Computed values

Task: estimate the r2SCAN+rVV10 result for rhombohedral Sb2Te3 in R-3m.
Answer: calculated minimum direct band gap 0.232 eV

Q: What does DFT-HSE06 give for In4BAs3Sb2 in Cm (-1% biaxial strain in the (001) plane)?
A: The calculated minimum direct band gap is 0.247 eV.

Q: What does GW (G0W0@HSE06) give for SiGe5O12 in Cm?
A: The calculated minimum direct band gap is 7.287 eV.

Q: What does GLLB-SC give for Pb2MgZn3S6 in Pm?
A: The calculated minimum direct band gap is 2.821 eV.

Q: What does HSE06+D3 give for ZrS2I2 in P-1 (+1% biaxial strain in the (001) plane)?
A: The calculated minimum direct band gap is 2.221 eV, the ΔE vs. the undeformed cell is 1.221 meV atom⁻¹ and the average in-plane normal stress (+ tensile, − compressive) is 0.616 GPa.

Task: estimate the HSE06+D3(BJ) result for C31H19N3 in Cc (at 1.5 GPa).
Answer: calculated minimum direct band gap 2.983 eV and harmonic average of the effective mass of holes over crystal directions 2.484 m₀

Q: What does HSE03 give for α-B in R-3m?
A: The calculated minimum direct band gap is 2.243 eV and the harmonic average of the effective mass of holes over crystal directions is 0.270 m₀.
Experiment gives B (amorphous) a smallest direct gap of 1.38 eV (film, from spectral dependence of imaginary permittivity, optical constants). Experiment gives B (β-rhombohedral, R-3m) a hole mass of 1.8 m_e.

Task: estimate the vdW-DF3-opt2 result for Sr3Ca5Ni2S12 in R32 (-2.4% biaxial strain in the (11-20) plane).
Answer: calculated minimum direct band gap 0.286 eV

Q: What does WC give for LaRbSe2 in R-3m?
A: The calculated minimum direct band gap is 2.478 eV.

Task: estimate the DSH result for potassium uranate in I4/mmm (+1% biaxial strain in the (100) plane).
Answer: calculated minimum direct band gap 6.293 eV

Q: What does DFT-PBEsol give for AuCs5O2S in P4/mmm?
A: The calculated minimum direct band gap is 1.356 eV.

Task: estimate the DFT (LDA) result for HgCaRb2F6 in Fm-3m.
Answer: calculated minimum direct band gap 3.979 eV

Task: estimate the WC result for Ag2HfWO6 in Fm-3m.
Answer: calculated minimum direct band gap 1.750 eV

Q: What does DFT (LDA) give for C16H11ClO in P1 (+2.25% uniaxial strain along [010], other dimensions held)?
A: The calculated minimum direct band gap is 2.174 eV.

Q: What does DFT-HSE06 give for Ge3Cl2Br4 in P-3m1 (+1.2% biaxial strain in the (0001) plane)?
A: The calculated minimum direct band gap is 3.125 eV.

Task: estimate the evGW0@r2SCAN result for K2TeBrCl5 in I4mm (-2.4% uniaxial strain along [100]).
Answer: calculated minimum direct band gap 4.437 eV

Q: What does DFT-r2SCAN give for PbZn2Se4 in I-4 (on the lattice of Zn2SnSe4)?
A: The calculated minimum direct band gap is 0.385 eV.

Task: estimate the DFT-r2SCAN result for Nb2AuCuAg4Te8 in I-4m2 (at 1.5 GPa).
Answer: calculated minimum direct band gap 1.338 eV

Task: estimate the DFT-HSE06 result for ordered Ga0.6Al0.4P0.8Sb0.2 in R3m.
Answer: calculated minimum direct band gap 0.792 eV and median optical transition energy 5.153 eV

Task: estimate the DFT-HSE06 result for SrGeTe2 in P4/mmm (on the lattice of CaGeTe2).
Answer: calculated minimum direct band gap 1.148 eV

Task: estimate the DFT-HSE06 result for BaSr3Mg4Bi4S2 in Amm2.
Answer: calculated minimum direct band gap 0.606 eV

Task: estimate the DFT-HSE06 result for TaLa3S7 in Cmcm (+3% biaxial strain in the (001) plane, other dimensions held).
Answer: calculated minimum direct band gap 2.061 eV, ΔE vs. the undeformed cell 18.64 meV atom⁻¹ and average in-plane normal stress (+ tensile, − compressive) 3.961 GPa

Task: estimate the EV93 result for Nb3ZrO6 in R-3.
Answer: calculated minimum direct band gap 1.360 eV

Q: What does DFT-r2SCAN give for Hg2Cd5STe6 in Cm?
A: The calculated minimum direct band gap is 0.569 eV.

Task: estimate the sX-LDA result for Si2CP4 in Aea2 (+3.6% shear strain between [010] and [100]).
Answer: calculated minimum direct band gap 0.929 eV

Q: What does DD-r2SCANH give for C10H6Cl2N2S2 in P-1?
A: The calculated minimum direct band gap is 4.519 eV.

Task: estimate the DD-RSH-CAM+SOC result for C2H4N2Se2 in P21/c.
Answer: calculated minimum direct band gap 3.737 eV

Task: estimate the DFT-r2SCAN result for lead tetroxide in Pbam.
Answer: calculated minimum direct band gap 1.904 eV

Q: What does vdW-DF3-opt1 give for Ba2Cl3Br in P-3m1?
A: The calculated minimum direct band gap is 3.630 eV.

Task: estimate the HLE17 result for AlKSe2 in I4/mcm (-2.4% biaxial strain in the (001) plane).
Answer: calculated minimum direct band gap 3.847 eV

Q: What does WC give for MoNb2O8 in Cmm2 (-1.2% uniaxial strain along [010])?
A: The calculated minimum direct band gap is 1.566 eV.

Q: What does HSE06+D3 give for Hf3Pt2S7Se3 in P3m1 (remark: doubtful: two programs disagree under rev-vdW-DF2)?
A: The calculated minimum direct band gap is 1.595 eV.